Q: What does rev-vdW-DF2 give for Y2ScTi3Pt3 (Amm2) (remark: doubtful: it includes the strain energy of another functional's geometry)?
A: The energy of mixing from ScTiPt and YTiPt in the P-62m structure is 2.574 meV/atom.